Calculations on the (131) surface of ZrGaGe (Cmcm) with DFT-r2SCAN yield a work function of 3.9 eV.

Calculations on MgTeO4 (P21/c) with G₀W₀@r²SCAN (with r²SCAN's spin-orbit coupling added) yield a computed smallest direct gap from G0W0 with spin-orbit coupling of 4.11 eV and a computed minimum direct gap minus fundamental gap from G0W0 with spin-orbit coupling of 0.00 eV.